Calculated properties

hexagonal Rb2Zn2AsP in P-6m2, Cr substitutional on Zn, Wyckoff position 1c at (1/3, 2/3, 0), chemical potential limit giving the lowest defect formation energy by r2SCAN+rVV10 with HSE06 band edges (remark: further charges may be stable) -> defect formation energy at the valence band maximum (q = 0) 0.92 eV, defect formation energy at the valence band maximum (q = -1) 1.92 eV
tetragonal Ba2Ca2Bi2O(100) surface in I4/mmm, outermost layer Ba2Ca2Bi2O, subsurface Ba2Ca2Bi2O, from the bulk band edges by hybrid DFT (HSE06) -> ionization energy 3.47 eV
Ca4Bi2O in I4/mmm, O on Bi's site, in the growth that favours it most by r2SCAN+rVV10 with HSE06 band edges -> formation energy ΔE_f with the Fermi level at the center of the bandgap 2.05 eV
double perovskite Cs2NaErCl6, Cs-on-Na antisite defect by r2SCAN+rVV10 with HSE06 band edges (remark: further charges may be stable) -> no. of unpaired e⁻ (charge +1) 1, no. of unpaired e⁻ (charge 0) 0.00